DFT results

| Crystal | System | Method | Remark | Result |
|---|---|---|---|---|
| amorphous Al2O3 with 7.2 OH per nm² | reaction O-H* + MoO2Cl2 → O-MoO2Cl* + HCl at a full inhibitor layer of CF3COOH (bound by CF3COOH + OH* → C2O2F3* + H2O; 3.6 per nm²), 1.11 nm² cell | HSE06-D3(BJ)//r²SCAN+rVV10 | not checked against measurements; one patch of a glass that a learned potential made; other bonds change too; the slab has a lower form | E(adsorbed products) − E(separated reactants) 0.08 eV; reaction energy from the separated reactants to the separated products 0.09 eV |
| *CH₂C(C)C(CH)CH₂ + *O → *CH₂C(C)C(C)CH₂ + *OH on Ru(101̄5) | - | RPBE//rev-vdW-DF2 | not checked against measurements | ΔE_rxn (species adsorbed separately) -0.05 eV |
| decomposition CH₃CH(CH₃)NCHCHNC(CH₂)CH₃* → CH₃CH(CH₃)NCHCNC(CH₂)CH₃* + H* over Ni-terminated δ-Ni₂Si(100), indexed with b < a < c | - | r²SCAN+rVV10//rev-vdW-DF2 | not checked against measurements | ΔE_rxn (species adsorbed separately) 0.37 eV |
| cyclo[CCCH₂CH₂CCHCHCH₂]* + O* → cyclo[CCCH₂CHCCHCHCH₂]* + OH* on Rh(211) | - | r²SCAN+rVV10//rev-vdW-DF2 | not checked against measurements; the slab's lower magnetic state isn't used | ΔE_rxn (species adsorbed separately) -0.33 eV |
| porous organosilicate glass (SiCOH) with a CH3:Si ratio of 2:3 (Si₂₇C₁₈O₄₅H₅₄ model) | reaction Si-CH3 + HCl → Si-Cl + CH4 of one molecule with one Si-CH3 bond, for one 1.84 Å Si–C bond selected for low product energy, attacked Si coordinated by 3 O and 1 C, leaving C by 3 H and 1 Si, at 110°, 111° and 111° to the breaking bond | rev-vdW-DF2 on r²SCAN+rVV10 geometries | the same calculation in r2SCAN+rVV10 missed its lab check on reaction energies; the glass is a bond-switching model | overall reaction energy from the separated molecule and glass to the reacted glass and gaseous by-product (negative if exothermic) -1.00 eV |
| AlH₃Cl* → AlH₂Cl* + H* on Al/Sc-terminated Al₃Sc(111) | - | RPBE//rev-vdW-DF2 | this method puts whole depositions too far uphill | ΔE_rxn (species adsorbed separately) -0.50 eV |
| pristine Cu(111) | reaction Ru(tmm)(CO)3 → Ru(tmm)(CO)2* + CO* (Ru(tmm)(CO)3 = tricarbonyl(trimethylenemethane)ruthenium) at a full inhibitor layer of trichloro(propyl)silane (bound by Si(nPr)Cl3 → SiC3H7Cl2* + Cl*; 2.0 per nm²), less one molecule per cell,, in-plane cell area 1.48 nm² | optB88-vdW//r²SCAN+rVV10 | not checked against measurements; the inhibitors move aside, over an unknown barrier | E(adsorbed products) − E(separated reactants) -1.03 eV |
| reaction Al(CH3CH(CH2)CH3)(EtCp)* → Al(CH3CH(CH2)CH3)* + (EtCp)* on Al/Co-terminated CoAl(110) | - | RPBE//rev-vdW-DF2 | this method puts whole depositions too far uphill; the program warned about an electronic state | ΔE_rxn (species adsorbed separately) -0.23 eV |
| reaction NH₂(a) → NH(a) + H(a) on PtSi(011), Si termination, b < a < c axis convention | - | rev-vdW-DF2 | not checked against measurements; the surface itself rearranges | ΔE_rxn (species adsorbed separately) 0.75 eV |
| AlF₂I* → AlFI* + F* step on the Al-terminated γ-TiAl(110) slab | - | RPBE//rev-vdW-DF2 | this method puts whole depositions too far uphill | ΔE_rxn (species adsorbed separately) 0.42 eV |
| *MoCl₅ + *Al → *MoCl₄ + *AlCl on Mo(110) | - | r²SCAN+rVV10//rev-vdW-DF2 | this method puts whole depositions too far uphill | ΔE_rxn (species adsorbed separately) -0.97 eV |
| splitting of surface-bound Mo(NH₂)I₄ into surface-bound Mo(NH)I₄ and one hydrogen adatom on the (001) face of beta-Mo₂N terminated by molybdenum and nitrogen | - | rev-vdW-DF2 | this method puts whole depositions too far uphill; a pose with a barely broken bond is lower; close to its periodic image, so may depend on the cell's size | ΔE_rxn (species adsorbed separately) 0.15 eV |
| amorphous SiO2 with 4.1 OH per nm² | reaction O-[C4H12NSi]* + Hf(NEtMe)4 → O-Hf(NEtMe)3* + [C4H12NSi]NEtMe (Hf(NEtMe)4 = tetrakis(ethylmethylamido)hafnium) at a full inhibitor layer of bis(dimethylamino)dimethylsilane (bound by SiMe2(NMe2)2 + H* → SiC4H12N* + C2H7N; 2.1 per nm²), 1.45 nm² cell | ωB97M-V//r²SCAN+rVV10 | not checked against measurements; one patch of a glass that a learned potential made; the slab has a lower form | E(adsorbed products) − E(separated reactants) -0.21 eV |
| amorphous phase of Y₂Si₂O₇ | reaction Si-O + H2O → Si-OH + H-O of one molecule with one Si-O bond, one reaction site chosen for a low transition state: 1.62 Å bond, attacked Si 4-fold coordinated by O, leaving O linked to 1 Si and 2 Y, making angles of 94° and 126° with the bond | PBE0-D3(BJ) on r²SCAN+rVV10 geometries | the same calculation in r2SCAN+rVV10 missed its lab check on reaction energies; a learned potential made the glass; other bonds change too; the search is unsure in glasses with a metal; the attacked bond doesn't fully break | reaction energy relative to the gas-phase molecule and the pristine glass (negative = exothermic) 0.13 eV |
| the reaction CH3CH(CH)NC(CH3)O* + O* → CH3CH(C)NC(CH3)O* + OH* on Co(0001) | - | optB88-vdW//rev-vdW-DF2 | not checked against measurements | ΔE_rxn (species adsorbed separately) 0.20 eV |
| the reaction CH3CNCH2* → CH2CNCH2* + H* on Al-terminated θ-CuAl2(001) | - | rev-vdW-DF2 | not checked against measurements; the surface itself rearranges | ΔE_rxn (species adsorbed separately) 0.09 eV |
| *CH₂CN + *O → *CHCN + *OH on Ni(111) | - | RPBE//rev-vdW-DF2 | not checked against measurements | ΔE_rxn (species adsorbed separately) 0.41 eV |
| Si(100)(2×1)-Cl, one Cl atop each dimer atom | etch step (*Ge)(*Si)SiCl2 → the surface without it + SiCl2(g) (SiCl2 leaving; once the site has reacted with 1 Cl2; Ge in place of one of the site's Si neighbours), 1.18 nm² slab cell | r²SCAN+rVV10 | this method missed its lab check on desorption; includes the strain of a crowded layer | E_rxn to the isolated products 1.46 eV |
| β-Si₃N₄(0001) (NH₂: 6.0/nm², NH: 6.0/nm²) | reaction N-SiH2(NEt2)* + N → N-SiH(NEt2)* + NH (hydrogen abstraction by a radical; following N-H* + SiH2(NEt2)2 → N-SiH2(NEt2)* + HNEt2; the grafted Si is bonded to one NH of the surface), A_cell = 1.50 nm² | HSE06-D3(BJ)//r²SCAN+rVV10 | not checked against measurements | reaction energy from separated reactants to separated products 0.25 eV; E(adsorbed products before desorption) − E(separated reactants) -0.08 eV; volatile by-product desorption energy 0.33 eV |
| hydrogenated amorphous silicon carbonitride (SiCN:H) with 21% H (modelled as Si46N32C26H28) | reaction Si-H + HF → Si-F + H2 of one molecule with one Si-H bond, at one 1.47 Å bond picked for a low transition state, with the attacked Si bonded to 1 H, 2 N and 1 C, and the leaving H to 1 Si | r²SCAN on r²SCAN+rVV10 geometries | the same calculation in r2SCAN+rVV10 missed its lab check on reaction energies; the glass is a bond-switching model; this glass's gap and easiest reactions may be those of defects | overall reaction energy from the separated molecule and glass to the reacted glass and gaseous by-product (negative if exothermic) -1.24 eV |
| non-crystalline HfO₂ with 6.7 surface OH groups per square nanometer | reaction PH3 → PH2* + H*, in-plane cell area 1.19 nm² | HSE06-D3(BJ)//r²SCAN+rVV10 | not checked against measurements; one patch of a glass that a learned potential made; other bonds change too | E(adsorbed products) − E(separated reactants) 1.07 eV |
| model native oxide of W: a-WO₃, 4.1 OH nm⁻² | reaction Ru(PhEt)(Et-chd) → Ru(PhEt)* + Et-chd (Ru(PhEt)(Et-chd) = (1-ethyl-1,4-cyclohexadiene)(ethylbenzene)ruthenium), in-plane cell area 1.46 nm² | r²SCAN+rVV10 | not checked against measurements; its electronic state is in doubt; may be too low, as electrons probably enter the slab's coarsely sampled conduction band; one patch of a glass that a learned potential made | reaction energy from the separated reactants to the separated products -0.26 eV |
| bare W(110) | reaction [C2H3O2]* + Ru(tmm)(CO)3 → [C2H3O2]Ru(tmm)(CO)2* + CO (Ru(tmm)(CO)3 = tricarbonyl(trimethylenemethane)ruthenium) at a full inhibitor layer of acetic acid (bound by AcOH → C2H3O2* + ½ H2; 7.4 per nm²), less one molecule per cell,, 1.48 nm² cell | optB88-vdW//r²SCAN+rVV10 | not checked against measurements | E(adsorbed products) − E(separated reactants) 1.24 eV; reaction energy from the separated reactants to the separated products 1.42 eV |
| CH₃C(CH)NH₂* → CH₃C(CH)NH* + H* on Al/Ni-terminated NiAl(110) | - | optB88-vdW//rev-vdW-DF2 | not checked against measurements | ΔE_rxn (species adsorbed separately) -0.36 eV |